First-principles data

With MACE-MPA-0+D3(BJ) (machine-learned potential), we obtain for Al₂CS (R3m, rhombohedral) ((0001) biaxial strain, ε∥ = -3%, ε⊥ = 0) an energy relative to the unstrained cell of 31.05 meV/atom and a mean in-plane stress, positive in tension of -12.05 GPa.

With PBE, we obtain for CuPt-ordered GaAlAs₂ (R3m, rhombohedral) (+1.2% (0001) biaxial strain) an energy relative to the unstrained cell of 2.957 meV/atom and a mean in-plane stress, positive in tension of 1.709 GPa.

Calculations on W₃MoS₇Se (P3m1, trigonal) (-1% (0001) biaxial strain) with PBE+D3(BJ) yield an energy relative to the unstrained cell of 3.243 meV/atom and a mean in-plane stress, positive in tension of -2.996 GPa.

With SevenNet-0+D3(BJ) (machine-learned potential), we obtain for MgZnF4 (P-421m) (-1% biaxial strain in the (001) plane) an energy relative to the unstrained cell of 1.122 meV/atom and a mean in-plane stress, positive in tension of -1.583 GPa.

Calculations on a 2D form of ZrSSe (in-plane εxx = εyy = +1%) with PET-OMat-S (machine-learned potential) yield an energy relative to the unstrained cell of 1.957 meV/atom and a mean in-plane stress, positive in tension of 0.763 N/m.

Calculations on Bi₂Te₃ (R3̄m, rhombohedral) (+1% (0001) biaxial strain) with GFN1-xTB (tight binding) yield an energy relative to the unstrained cell of 0.842 meV/atom and a mean in-plane stress, positive in tension of 0.424 GPa.

With PBEsol, we obtain for GeSi₉ (Cm, monoclinic) (uniaxially strained by -2% along [010]) an energy relative to the unstrained cell of 4.041 meV/atom and a uniaxial stress, positive in tension of -3.226 GPa.

Calculations on InGa₃TeSe₃ (P3m1, trigonal) (-1.5% (0001) biaxial strain) with r²SCAN+rVV10 yield an energy relative to the unstrained cell of 4.174 meV/atom and a mean in-plane stress, positive in tension of -1.679 GPa.